First-principles data

Pb3Al2F12 (space group P21/c) was studied in HSE, where its computed direct band gap equals 6.69 eV, its computed E_gap with SO coupling equals 6.10 eV and its computed lowest direct energy gap with spin–orbit effects equals 6.14 eV.